Simulation summary

We ran PBEsol on the (010) FeCoB2 surface (Pmc2_1) (11.8 Å thin film) and found that its work function is 4.52 eV.
We ran vdW-DF-cx on the (111) L12 Ni3Fe surface (Pm-3m) (6.1 Å thin film) and found that its work function is 5.00 eV.
We ran PBE on the (11-20) surface of ZnSnPAs (R3m) (6.2 Å film) and found that its work function is 5.11 eV.
We ran LDA on a Zn substitutional on B in a sheet of BN (boron nitride) (in-plane biaxial strain ε = +1.6%, substitution fraction 1/16) (remark: doubtful) and found that its work function is 6.04 eV.
We ran r²SCAN on the (100) NbNiAl2 surface (I-4m2) (7.5 Å thin film) and found that its work function is 4.03 eV.
We ran PBE on a (001) film of ZrC (about 9 Å thick, with Nb for the outermost Zr) and found that its work function is 3.93 eV.
We ran PBE+rVV10L on a nanosheet of α-titanium nitride iodide (2-layer) (remark: doubtful: the k-mesh, or the interpolation on it, may be too coarse) and found that its work function is 5.33 eV.
We ran rVV10 on a sheet of VCrP2Se8 (C2) (1 layer) and found that its work function is 5.16 eV.
When the (110) Ni5Li4Ga surface (P4/m) (4.4 Å thin film) is calculated with PBE, the work function is 3.28 eV.
When the (010) surface plane of Ca2Ge (dicalcium germanide) (Pnma) (9.6 Å thin film) is calculated with PBEsol, the work function is 2.90 eV.
We ran PBE on the (11-20) surface plane of AgSnSe2 (silver tin diselenide) (R-3m) (6.1 Å thin film) and found that its work function is 4.66 eV.
When the (001) surface of Pd3Ni (C2/c) (8.8 Å film) is calculated with r²SCAN, the work function is 4.99 eV.
When a (100) film of InSb (about 12 Å thick, with As for the outermost Sb) is calculated with PBE, the work function is 4.36 eV.
We ran PBEsol on the (010) Fe2GeS2Se surface (Pc) (16.9 Å thin film) (remark: doubtful) and found that its work function is 4.34 eV.
When the (110) surface of rock-salt ScN (Fm-3m) (7.9 Å film) is calculated with PBEsol, the work function is 3.21 eV.
When the (11-20) hexagonal molybdenum phosphide surface (9.6 Å thin film) is calculated with PBE, the work function is 4.56 eV.
We ran PBEsol on a nanosheet of FeSe (iron selenide) (remark: doubtful) and found that its work function is 4.40 eV.
We ran LDA on a sheet of ZrTiSe4 (P2/m) (2 layers) (remark: doubtful) and found that its work function is 5.63 eV.
We ran r²SCAN on the (001) WGeSi surface (Cmcm) (11.6 Å thin film) and found that its work function is 4.40 eV.
We ran PBE on a film, in (100) orientation, of Mn2Fe3 (roughly 10 Å in thickness, a {211} face of the cubic parent, outermost manganese substituted with chromium) (remark: doubtful) and found that its work function is 4.23 eV.
When the (001) Ta3Nb2 surface (C2/m) (10.3 Å thin film) is calculated with PBEsol, the work function is 3.36 eV.
We ran PBE on the (10-11) surface of Pt3Pd2 (R-3m) (4.8 Å film) and found that its work function is 5.47 eV.
When the (10-10) TiCrC2 surface (R-3m) (3.4 Å thin film) is calculated with PBEsol (remark: doubtful), the work function is 3.96 eV.
When a nanosheet of HfSeTe (P3m1) (1-layer) is calculated with rev-vdW-DF2, the work function is 4.91 eV.
We ran LDA on the (010) KYAl8 surface (C2/m) (8.6 Å thin film) and found that its work function is 4.00 eV.
When the (010) MnNiP surface (Pnma) (6.9 Å thin film) is calculated with PBE, the work function is 4.60 eV.
When a nanosheet of PdTaNbSe6 (Cm) (1-layer) is calculated with LDA, the work function is 5.51 eV.
We ran PBEsol on the (100) PtPdGeSi surface (Pmn2_1) (3.6 Å thin film) and found that its work function is 4.79 eV.
When the (110) fluorite-type Al2Cu surface (Fm-3m) (4.1 Å thin film) is calculated with PBE, the work function is 4.46 eV.
We ran r²SCAN on the (11-20) V2MnCoSb2 surface (R3m) (6.2 Å thin film) (remark: doubtful) and found that its work function is 4.33 eV.
When the (100) Zr2PbSi surface (Pmn2_1) (6.0 Å thin film) is calculated with PBE, the work function is 3.89 eV.
We ran PBEsol on a (010) film of Sc2Pt3Si2 (about 9 Å thick, with Hf for the outermost Sc) and found that its work function is 4.27 eV.